First-principles data

| Crystal | Space group | System | observed | Method | Remark | Result |
|---|---|---|---|---|---|---|
| intermetallic Sr2Pt3AuSn4 | P-4m2, No. 115 | - | - | SOGGA | - | E_f -0.75 eV per atom |
| LiCu3 | Pm-3m | - | - | rev-vdW-DF2 | - | C44 60.80 GPa; Poisson's ratio (Voigt–Reuss–Hill average) 0.326; longitudinal sound velocity vl (polycrystalline) 4.634 km/s; speed of sound (shear waves, polycrystal) 2.355 km/s; ΘD (elastic) 344.7 K |
| La4CoBi2 | P21/m | - | - | PBEsol+DMFT | - | largest long-lived d-shell local moment in the paramagnetic state 0.057 μB; largest unscreened (instantaneous) d-shell local moment 1.400 μB; mass enhancement factor 1.033 |
| AgCuZnSiTe4 | I-4 | - | - | HSE06 | - | E_f -0.28 eV per atom |
| HfTiSnS6 | Cm | - | - | HSE06+D3(BJ) | - | calculated lowest direct bandgap 1.646 eV |
| CaB2S4 | I4/m, No. 87 | - | - | AFQMC | - | E_coh per atom 4.731 eV per atom |
| intermetallic CoAgAl | P3m1, No. 156 | - | - | PET-OMat-S (machine-learned potential) | - | atomic volume 14.8 Å^3/atom |
| SnPt2S4Se2 | P3m1 | +1.5% biaxial strain in the (0001) plane | - | rev-vdW-DF2 | - | atomic volume 20.7 Å^3/atom |
| Pb4SnSe3Te2 | I4mm | -2% biaxial strain in the (001) plane | - | GFN1-xTB (tight binding) | - | atomic volume 25.9 Å^3/atom |
| intermetallic V2FeCo3 | C2, No. 5 | - | - | PBEsol | - | net spin moment 0.55 μB/atom |
| Sn7SSe5Te | R3m | - | - | PET-OMAD-S (machine-learned potential) | - | arithmetic mean of the Voigt and Reuss shear moduli 23.35 GPa; Young's modulus (Voigt–Reuss–Hill average) 61.26 GPa; C11 85.13 GPa; C12 31.27 GPa; C13 46.62 GPa; C33 67.99 GPa |
| Pb3Te2Br2 | C2/m, No. 12 | under biaxial strain of +1.5% in the (001) plane | - | r²SCAN | - | atomic volume 39.3 Å^3/atom |
| CoB | I41/amd | +1% biaxial strain in the (001) plane | unstrained CoB (Pnma): band gap 0 eV (a metal, no gap) | HSE06 | - | calculated band gap Eg 0.00 eV |
| Sr3LaRuZnO8 | Amm2, No. 38 | (100) biaxial strain, ε∥ = +1.6%, ε⊥ = 0 | - | HSE06 | - | calculated band gap Eg 2.46 eV |
| LuNi2Ge2 (lutetium nickel germanide) | I4/mmm, No. 139 | - | - | r²SCAN+SOC | - | N(E) within ~0.4 eV of EF 0.634 states/eV per atom |
| Ga2Te5 (gallium telluride) | I4/m, No. 87 | uniaxially strained by +3% along [100], zero transverse strain | - | PBEsol | - | ΔE vs. the undeformed cell 3.555 meV per atom; applied uniaxial stress (σ > 0 for tension) 1.271 GPa |
| CsKNa2Mg4As4 | I4mm, No. 107 | - | - | r²SCAN | - | calculated lowest direct bandgap 1.356 eV |
| C15H10O2 | P-1 | at 1 GPa | - | GW (G0W0 from r²SCAN) | - | calculated band gap Eg 3.38 eV |
| Pb3Be3S2Se4 | Cm, No. 8 | +1.5% uniaxial strain parallel to [010] | - | GLLB-SC | - | harmonic mean of the directional hole effective masses 0.685 m_0 |
| BaHgAsF | P4/nmm, No. 129 | cell parameters taken from BaCdAsF | - | LDA (VWN) | - | calculated band gap Eg 0.00 eV |
| Ta11Mo | Cmmm | - | - | PBEsol | - | atomic volume 17.4 Å^3/atom |
| intermetallic HfCuGa | P-62m, No. 189 | - | - | MACE-MPA-0 (machine-learned potential) | - | bulk elastic modulus 124 GPa |
| Ni4GeS4Se | R3m, No. 160 | - | - | PET-OMat-S (machine-learned potential) | - | arithmetic mean of the Voigt and Reuss shear moduli 38.79 GPa; Young's modulus (Voigt–Reuss–Hill average) 103.2 GPa; C11 163.4 GPa; C12 81.36 GPa; C13 78.91 GPa; C33 119.2 GPa |
| PdNb2Te6 (palladium niobium telluride) | - | ultrathin sheet | - | r²SCAN+rVV10 | - | calculated band gap Eg 0.00 eV |
| In3BN2P2 | P3m1 | at 1.5 GPa | - | PBEsol | - | atomic volume 16.5 Å^3/atom |
| Sb2STe2 | P2/m | -2% uniaxial strain along [010] | - | r²SCAN+rVV10 | - | energy at which optical absorption first reaches 10 per micrometre 0.933 eV; spectral reflectance at 589 nm 61.57 %; real part of the complex refractive index at 589 nm 5.077; absorption index k at 589 nm 3.989; real part of the complex refractive index at 193 nm 1.048; absorption index k at 193 nm 1.631 |
| intermetallic Zr2ScNi3 | Immm, No. 71 | - | - | MACE-MPA-0 (machine-learned potential) | - | E_f -0.41 eV per atom |
| SnSi4C | Imm2, No. 44 | under biaxial strain of -2.4% in the (001) plane | - | r²SCAN | - | atomic volume 18.0 Å^3/atom |
| Zn3Pb5Se4Te4 | Cm, No. 8 | - | - | HSE12 | - | calculated lowest direct bandgap 1.771 eV; median ħω of optical transitions 4.212 eV |
| MnFeGe2 | P4/mmm | on the lattice of MnFeSi2 | - | PBEsol | - | N(E) within ~0.2 eV of EF 0.783 states/eV per atom; average vF 3.123 10⁵ m/s; spin polarization near the Fermi level -22.74 %; arithmetic mean of the Voigt and Reuss shear moduli 119.3 GPa; Young's modulus (Voigt–Reuss–Hill average) 322.3 GPa; C11 507.2 GPa |
| CHN5O3 | Cc, No. 9 | -0.8% uniaxial strain parallel to [001] | - | r²SCAN+D3(BJ) | - | calculated band gap Eg 3.46 eV |
| In2SnSe | Pmn21 | - | - | PBEsol | doubtful | N(E) within ~0.4 eV of EF 0.154 states/eV per atom |